Simulation summary

WTeCl4 (P-1); rVV10 (remark: without LO-TO splitting); highest zone-center phonon 358 cm⁻¹
Fe2SiGe (P4/mmm); PET-OMat-S (machine-learned potential); volume 11.2 Å³ per atom
BeZn4Se2Te3 (Cm); AM05; calculated band gap 1.11 eV
Ir4Ga3Ge (P4/mmm), in the Co4Ga3Ge lattice; SevenNet-l3i5 (machine-learned potential) (remark: without LO-TO splitting); highest zone-center phonon 277 cm⁻¹
Na2GaF5 (P4/mmm); AK13 (remark: doubtful); hole mass (harmonic mean over directions) 3.994 m_e
Mg2STe (P3m1); PBEsol (remark: without LO-TO splitting); highest zone-center phonon 344 cm⁻¹
La3Zn2Si (P4/mmm); PBEsol; formation energy -0.36 eV per atom
ZrCuAl (P63/mmc), on the lattice of TiCuAl; HSE06; density of states within about 0.2 eV of the Fermi level 0.606 states/eV per atom
AlGa3TiO8 (Cm), under 15 GPa; HSE06; calculated band gap 4.53 eV
HfIn2Ga (I-4m2); HSE06; bulk modulus 91 GPa
K2AcScSe4 (P2/m); DSH; calculated band gap 3.42 eV
RuAsO4 (I41md); HSE06; density of states within about 0.4 eV of the Fermi level 0.206 states/eV per atom